r2SCAN on HSE06 geometries run on monoclinic HfO2, Au_i center, charge 0, spin 1/2, about C1 symmetry, nucleus: O with 3 Hf at 2.15 to 2.31 Å and 1 Au at 2.17 Å, 2.17 Å from the atom with the most spin (remark: this charge is never the stable one; in a test radical the isotropic part was over 25% off the all-electron value) finished: isotropic ¹⁷O HFCC = -29.0 MHz, ¹⁷O anisotropic HFCC A_aniso (A∥ = A_iso + 2A_aniso) = -12.9 MHz
PBEsol on HSE06 geometries run on quartz (SiO2) (#154), Al_Si–H_i center, charge +1, spin 1/2, about C1 symmetry, nucleus: O with 1 Si at 1.67 Å and 1 Al at 1.76 Å, with the most spin (remark: HSE06, which gave the structure, may spread the hole too far) finished: isotropic ¹⁷O HFCC = -13.0 MHz, ¹⁷O anisotropic HFCC A_aniso (A∥ = A_iso + 2A_aniso) = -54.2 MHz, ¹⁷O CQ = -4.04 MHz, Voronoi spin population of the atom = 0.358 electrons